Simulation summary

Ti3NbAu2C2 (space group P3m1); r²SCAN; elastic modulus c11 284 GPa; elastic modulus c12 126 GPa; elastic modulus c13 117 GPa; elastic modulus c33 318 GPa; elastic modulus c44 48.4 GPa; elastic modulus c14 -1.4 GPa
Sc5TiZn6 (space group Cmmm); r²SCAN; elastic modulus c11 167 GPa; elastic modulus c12 19.2 GPa; elastic modulus c13 68.7 GPa; elastic modulus c22 168 GPa; elastic modulus c23 69.5 GPa; elastic modulus c33 116 GPa